DFT results

Sn substituting for Co at the Σ11 (113)[1-10] symmetric tilt grain boundary in fluorite CoSi2, one solute atom per 0.94 nm² by GGA-PBEsol (remark: not checked against measurements) => E_seg at the most stable segregation site, relative to a substitutional site in bulk CoSi2 (negative if bound) -0.80 eV